DFT results

LDA predicts that WGeSi (space group I4mm) (under 3 GPa) has a calculated energy gap of 0.00 eV.